crystal, symmetry, functional, remark, result
Y₂Cu₂O₅, P2₁/m, r2SCAN+U, -, ρ_calc 5.14 g/cc
Au2HgAs2, Cmcm, r2SCAN+rVV10, -, decomposition energy ΔEd (compound minus competing phases) 25 meV/atom
Ti₃GaC, Cmcm, DFT-r2SCAN, -, net magnetization 0.00 μB per atom
Gd₃TiO₆, P2₁/c, r2SCAN+U, the magnetic order is undecided, net magnetization 0.60 μB per atom
Cu₅MoO₄, P-1, DFT-r2SCAN, -, net magnetization 0.00 μB per atom
TaVI₆, Fdd2, DFT-r2SCAN, -, bulk elastic modulus 8 GPa
Fe₉Sn, Cmmm, DFT-r2SCAN, -, modulus of elasticity in shear 57 GPa; Young's modulus 153 GPa
V6SbP, P4222, DFT-r2SCAN, -, calculated band gap 0.00 eV
LuAg3Br6, P2/m, r2SCAN+rVV10, -, heat of formation -1.08 eV atom⁻¹
Co₃Ni (110) surface, I4/mmm, DFT-r2SCAN, -, surface formation energy 2.67 J m⁻²
AgHg₂InTe₄, P-42m, r2SCAN+rVV10, -, ρ_calc 6.91 g/cc; decomposition energy ΔEd (compound minus competing phases) 5 meV/atom; E_coh 2.40 eV atom⁻¹; density of states at the Fermi level 0.00 per eV per atom
SrScRhS₄, Pnma, DFT-r2SCAN, -, ρ_calc 4.31 g/cc; decomposition energy ΔEd (compound minus competing phases) 43 meV/atom; E_coh 4.99 eV atom⁻¹